Formula & Space group & Theory & Result \\
\hline
intermetallic Y$_{4}$Co$_{4}$Ga & C2/m & r²SCAN & ρλ along the worst axis 30.1 ×10⁻¹⁶ Ω m²; spin polarization of the current 26 % \\
Th$_{6}$AsSe$_{2}$S$_{3}$ & C2/m & r²SCAN & ρλ along the worst axis 20.0 ×10⁻¹⁶ Ω m² \\
Pd4Au3 & C2/m & r²SCAN & ρλ along the worst axis 13.6 ×10⁻¹⁶ Ω m² \\
palladium gallium arsenide Pd$_{8}$GaAs$_{2}$ & Immm & r²SCAN & ρλ along the worst axis 20.7 ×10⁻¹⁶ Ω m² \\
intermetallic LaYAu & P4/nmm & r²SCAN & ρλ along the worst axis 18.3 ×10⁻¹⁶ Ω m² \\
Zr$_{2}$CS & R3m & r²SCAN & ρλ along the worst axis 171 ×10⁻¹⁶ Ω m² \\
yttrium ruthenium rhodium boride YRu$_{2}$RhB & P4/mmm & r²SCAN & ρλ along the worst axis 16.7 ×10⁻¹⁶ Ω m² \\
intermetallic Ta$_{5}$W$_{4}$Ir & P4/mmm & r²SCAN & ρλ along the worst axis 17.4 ×10⁻¹⁶ Ω m² \\
intermetallic TaPd$_{6}$Pt & I4/mmm & r²SCAN & ρλ along the worst axis 21.9 ×10⁻¹⁶ Ω m² \\
intermetallic Ni$_{2}$PdPt & Cmmm & r²SCAN & ρλ along the worst axis 8.65 ×10⁻¹⁶ Ω m²; spin polarization of the current 23 % \\
intermetallic Y$_{2}$Ga$_{3}$Al$_{3}$ & Pmmm & r²SCAN & ρλ along the worst axis 13.3 ×10⁻¹⁶ Ω m² \\
intermetallic Sr$_{3}$Au$_{2}$Sn$_{7}$ & P2/m & r²SCAN & ρλ along the worst axis 58.1 ×10⁻¹⁶ Ω m² \\
silver gold bromide AgAuBr$_{3}$ & P$\bar{1}$ & r2SCAN+rVV10 & ρλ along the worst axis 768 ×10⁻¹⁶ Ω m² \\
intermetallic Ba$_{5}$CaAu$_{3}$ & P2/m & r²SCAN & ρλ along the worst axis 58.2 ×10⁻¹⁶ Ω m² \\
yttrium magnesium silicide YMg$_{2}$Si$_{2}$ & P4/mmm & r²SCAN & ρλ along the worst axis 31.2 ×10⁻¹⁶ Ω m² \\
intermetallic Ta$_{3}$VRu$_{4}$ & Pmmm & r²SCAN & ρλ along the worst axis 24.0 ×10⁻¹⁶ Ω m² \\